We ran r2SCAN+rVV10 on a free-standing (111) slab of polar orthorhombic (Pca21) HfO2 with 5 cation layers (polar axis c, with 6 H2O taken up on each face per 45 Å² cell) (remark: not checked against measurements; includes the effect of the field from its faces' net charge) and found that its excess normal force per unit width per face along the 7.11 Å cell edge (positive in tension) is -1.27 N/m, its surface excess stress per side of the slab, at right angles to the 7.11 Å cell axis (negative if compressive) is -0.31 N/m and its unsigned excess shear stress τ per film face along the cell's 7.11 Å side is 0.25 N/m.